First-principles data

We ran r2SCAN, against HSE06's band edges on a Sb atom occupying a Ti lattice site (SbTi) in cubic Zn$_{2}$Ti$_{3}$O$_{8}$ and found that its donor ionisation energy (E$_{C}$ − E$_{D}$) is 0.50 eV, its E$_{A}$ − E$_{V}$ is 3.92 eV, its deepest defect level measured from the nearest band edge is 0.50 eV, its photon energy ħω_max at the maximum of the defect emission band is 3.41 eV and its classical energy barrier to non-radiative capture at the defect is 4.01 eV.
When a Ni interstitial defect (Ni$_{i}$) in Ag$_{2}$HgGeTeS$_{3}$ (Cm) is calculated with r2SCAN+rVV10, against HSE06's band edges, the donor ionisation energy (E$_{C}$ − E$_{D}$) is 0.30 eV and the deepest defect level measured from the nearest band edge is 0.30 eV.
When interstitial Se in SnSi2O6 (C2/c) is calculated with r2SCAN, against HSE06's band edges, the donor ionisation energy (E$_{C}$ − E$_{D}$) is 2.05 eV, the E$_{A}$ − E$_{V}$ is 4.40 eV and the deepest defect level measured from the nearest band edge is 2.53 eV.
When Ag on Ca's site in Ca2Ga2O5 (Ima2) is calculated with r2SCAN, against HSE06's band edges, the donor ionisation energy (E$_{C}$ − E$_{D}$) is 3.33 eV, the E$_{A}$ − E$_{V}$ is 1.34 eV and the deepest defect level measured from the nearest band edge is 1.34 eV.
We ran r2SCAN+rVV10, against HSE06's band edges on interstitial Hg in MgCd2Te3 (Cc) and found that its donor ionisation energy (E$_{C}$ − E$_{D}$) is 1.43 eV and its deepest defect level measured from the nearest band edge is 0.72 eV.
When a Cu interstitial defect (Cu$_{i}$) in magnesium indium nitride MgIn$_{2}$N$_{2}$ (R$\bar{3}$m) is calculated with a hydrogen-like model (on r2SCAN's band mass) (remark: a hydrogen-like estimate), the donor ionisation energy (E$_{C}$ − E$_{D}$) is 0.00 eV and the deepest defect level measured from the nearest band edge is 0.00 eV.
When an Y atom occupying a Mg lattice site (YMg) in magnesium mercury cadmium oxide Mg$_{14}$HgCdO$_{16}$ (P4/mmm) is calculated with a hydrogen-like model (on r2SCAN's band mass) (remark: a hydrogen-like estimate), the donor ionisation energy (E$_{C}$ − E$_{D}$) is 0.03 eV and the deepest defect level measured from the nearest band edge is 0.03 eV.
When Hg on Al's site in GaAl7N8 (Cm) is calculated with r2SCAN, against HSE06's band edges, the donor ionisation energy (E$_{C}$ − E$_{D}$) is 4.50 eV, the E$_{A}$ − E$_{V}$ is 1.51 eV, the deepest defect level measured from the nearest band edge is 1.51 eV, the photon energy ħω_max at the maximum of the defect emission band is 3.24 eV and the classical energy barrier to non-radiative capture at the defect is 5.49 eV.